First-principles data

Calculations on gaseous Fe(CO)3(NH3) (name: amminetricarbonyliron) with ωB97M-V without VV10//ωB97X-D3(BJ) (remark: not checked against measurements) yield an average static electronic dipole polarizability of 13.7 Å^3.
Calculations on gaseous HfClBr3 (name: tribromochlorohafnium) with ωB97M-V without VV10//ωB97X-D3(BJ) (remark: not checked against measurements) yield an average static electronic dipole polarizability of 17.3 Å^3.
With ωB97M-V without VV10//ωB97X-D3(BJ), we obtain for gaseous Ru(tBu-dad) (name: (1,4-di-tert-butyl-1,4-diazabutadiene)ruthenium) (remark: not checked against measurements; a ground state's spin is unsure) an average static electronic dipole polarizability of 27.8 Å^3.
Calculations on gaseous Si(OH)(OEt) (name: ethoxo(hydroxo)silicon) with ωB97M-V without VV10//ωB97X-D3(BJ) (remark: not checked against measurements) yield an average static electronic dipole polarizability of 9.47 Å^3.